When a C atom (in C4H8O; bonded to H, O and C, and to C of the surface) of reacted butanal (turned into C5H11O (with CH3 from the slab, on Si)) on OSiMe3- and OH-terminated amorphous SiO₂ (2.1 and 2.1 per nm², respectively) (areal coverage of 0.69 per square nanometer) is calculated with HSE06 ΔSCF on r2SCAN+rVV10 geometries (remark: not checked against measurements; one small patch, and a learned potential made the glass; the surface is metastable, as it has a lower form; other products may be lower), the core-level C 1s binding-energy shift (relative to C bonded to H, O and C in gaseous butanal) is -2.53 eV. When a C atom (bonded to 3 H and C; one of 4 alike) of intact adsorbed Si(OEt)4 on clean m-HfO₂(-111) (areal coverage of 0.76 per square nanometer) is calculated with r2SCAN ΔSCF on r2SCAN+rVV10 geometries (remark: not checked against measurements), the C 1s core-level shift (CLS) relative to C bonded to 3 H and C in gas-phase Si(OEt)4 is 0.01 eV, the initial-state part of the C 1s shift (relative to C bonded to 3 H and C in gaseous Si(OEt)4) is 1.03 eV and the final-state (screening) part of the C 1s shift (relative to C bonded to 3 H and C in gaseous Si(OEt)4) is -1.02 eV. When a C atom (in C6H18N3Zr; bonded to 3 H and N; C-N 1.47 Å; one of 5 alike) of reacted ZrCp(NMe2)3 (split into C6H18N3Zr (on Al and O) and C5H5 (on Al)) on bare alpha-Al₂O₃ (0001) (areal coverage of 0.73 per square nanometer) is calculated with PBEsol ΔSCF on r2SCAN+rVV10 geometries (remark: not checked against measurements; other products may be lower), the C 1s binding energy shift with respect to C bound to 3 H and one N in gas-phase CpZr(NMe2)3 is 0.05 eV.